In3Ga2P4Sb (R3m) by DFT (r2SCAN) → lowest optical phonon frequency at Γ (imaginary shown as negative) 29.91 1/cm
Ta2Cu (Fmmm) by DFT-PBEsol → lowest optical phonon frequency at Γ (imaginary shown as negative) 87.81 1/cm
RuPtO4 (Cmmm), -1.2% biaxial strain in the (001) plane by DFT-PBEsol → lowest optical phonon frequency at Γ (imaginary shown as negative) 55.40 1/cm
ScSnSbTe4 (R3m), +2% uniaxial strain along [0001], other dimensions held by r²SCAN+rVV10 → lowest optical phonon frequency at Γ (imaginary shown as negative) 31.85 1/cm
NaAgBr6 (R-3) by PET-MAD-S 1.6 (machine-learned potential) → lowest optical phonon frequency at Γ (imaginary shown as negative) 26.94 1/cm
Sn6STe5 (C2/m) by MACE-MPA-0 (machine-learned potential) → lowest optical phonon frequency at Γ (imaginary shown as negative) -51.14 1/cm
Al7P2As2Sb3 (R3m) by DFT-PBEsol → lowest optical phonon frequency at Γ (imaginary shown as negative) 33.31 1/cm
β-ZrSi by HISS → lowest optical phonon frequency at Γ (imaginary shown as negative) 166.4 1/cm
In4GaP4As (Imm2) by GFN1-xTB (tight binding) → lowest optical phonon frequency at Γ (imaginary shown as negative) 30.89 1/cm
In3Al2N3P2 (R3m), on the lattice of Ga3Al2N3P2 by PET-OMat-S (machine-learned potential) → lowest optical phonon frequency at Γ (imaginary shown as negative) -35.28 1/cm
H4SnAs2F2 (C2/m) by HSE06+D3(BJ) → lowest optical phonon frequency at Γ (imaginary shown as negative) 49.22 1/cm
In5GaN6 (P2/m) by MACE-MPA-0 (machine-learned potential) → lowest optical phonon frequency at Γ (imaginary shown as negative) -39.56 1/cm
Hf2ZrS3Se3 (P3m1) by r²SCAN+D3(BJ) → lowest optical phonon frequency at Γ (imaginary shown as negative) 18.55 1/cm
NaLaO2 (R3m) by DFT-PBEsol → lowest optical phonon frequency at Γ (imaginary shown as negative) 44.20 1/cm, average high-frequency dielectric constant 3.776, zero-frequency electronic refractive index (directional average) 1.943, Δn (n_e − n_o) -0.274
Mo2Ru3 (I4/mmm) by PET-OMat-S (machine-learned potential) → lowest optical phonon frequency at Γ (imaginary shown as negative) 92.34 1/cm
hcp Au (P63/mmc), -1% uniaxial strain along [11-20] by SevenNet-0 (machine-learned potential) → lowest optical phonon frequency at Γ (imaginary shown as negative) 33.77 1/cm
VIr5 (P4/mmm) by DFT-PBEsol → lowest optical phonon frequency at Γ (imaginary shown as negative) 78.74 1/cm
InAl3P3Sb (P3m1), on the lattice of InAl3P3As by DFT (r2SCAN) → lowest optical phonon frequency at Γ (imaginary shown as negative) 44.93 1/cm
MgNi2Zn3 (P6/mmm), on the lattice of MgPd2Zn3 by DFT-PBEsol → lowest optical phonon frequency at Γ (imaginary shown as negative) 60.56 1/cm
MnFe2 (Cmcm) by hybrid DFT (HSE06) → lowest optical phonon frequency at Γ (imaginary shown as negative) 154.0 1/cm
Li4ZnN2 (R-3m) by PET-OMat-S (machine-learned potential) → lowest optical phonon frequency at Γ (imaginary shown as negative) 206.9 1/cm
MgMoS4 (P2/c) by PET-OMAD-S (machine-learned potential) → lowest optical phonon frequency at Γ (imaginary shown as negative) 42.17 1/cm
Be2Zn2STe3 (Pmm2) by BLYP+D4 → lowest optical phonon frequency at Γ (imaginary shown as negative) 47.49 1/cm, average high-frequency dielectric constant 7.474, zero-frequency electronic refractive index (directional average) 2.734
BaCaHgSb2 (Cmc21) by DFT (r2SCAN) → lowest optical phonon frequency at Γ (imaginary shown as negative) 33.61 1/cm